Task: estimate the transition-state theory on r2SCAN+rVV10 result for one Ne atom in densified SiO2 glass (at the migration bottleneck of one glass model, centred 1.93 Å from the nearest atom before gas insertion, tightest contact 2.20 Å from guest Ne to host O) (remark: not checked against measurements; the glass is a bond-switching model; uncertain by an order of magnitude or more; a real film may be far more permeable).
Answer: log10 of that cell's dilute-gas permeability in mol/(m s Pa) at 25 °C -33.5, log10 of that cell's dilute-gas permeability in mol/(m s Pa) at 200 °C -26.2, log10 of that cell's dilute-gas permeability in mol/(m s Pa) at 400 °C -22.5 and log10 of that cell's dilute-gas permeability in mol/(m s Pa) at 900 °C -18.7

Q: What does transition-state theory on r2SCAN+rVV10 give for one Ar atom in amorphous silicon oxycarbide with 9% C and no H (modelled as Si42C10O64) (remark: not checked against measurements; the glass is a bond-switching model; uncertain by an order of magnitude or more; a real film may be far more permeable; in some cells the top is approximate, as no saddle converged)?
A: The log10 of the permeability coefficient in mol/(m·s·Pa) at infinite dilution and 200 °C, median over 5 simulation cells is -23.9, the log10 of the permeability coefficient in mol/(m·s·Pa) at infinite dilution and 400 °C, median over 5 simulation cells is -21.0 and the log10 of the permeability coefficient in mol/(m·s·Pa) at infinite dilution and 900 °C, median over 5 simulation cells is -18.0.

Task: estimate the transition-state theory on r2SCAN+rVV10 result for one Cl2 molecule in F-doped silicon oxide (SiOF) with 7 at.% F (amorphous Si36F8O68 model) (bottleneck geometry for a single cell: centre to nearest atom of the empty glass 2.44 Å, ring composition 8 Si and 8 O, shortest guest–glass separation Cl···O 2.84 Å) (remark: not checked against measurements; the glass is a bond-switching model; may hold only below about 10^4 Pa; uncertain by an order of magnitude or more; a real film may be far more permeable).
Answer: log10 of that cell's dilute-gas permeability in mol/(m s Pa) at 25 °C -30.9

Task: estimate the transition-state theory on rev-vdW-DF2 on r2SCAN+rVV10 geometries result for one Ar atom in porous carbon-doped oxide (SiCOH) with a methyl-to-silicon ratio of 2:3 (Si27C18O45H54 supercell) (remark: not checked against measurements; the glass is a bond-switching model; may be far too high, as there is hardly a barrier; uncertain by an order of magnitude or more; a real film may be far more permeable; in some cells the top is approximate, as no saddle converged).
Answer: log10 of the permeability coefficient in mol/(m·s·Pa) at infinite dilution and 25 °C, median over 5 simulation cells -11.3, log10 of the permeability coefficient in mol/(m·s·Pa) at infinite dilution and 200 °C, median over 5 simulation cells -11.8 and log10 of the permeability coefficient in mol/(m·s·Pa) at infinite dilution and 400 °C, median over 5 simulation cells -12.0